First-principles data

orthorhombic LuMnAl in Imma by MACE-MPA-0 (machine-learned potential) (remark: without LO-TO splitting) => ω_max(Γ) 286 cm⁻¹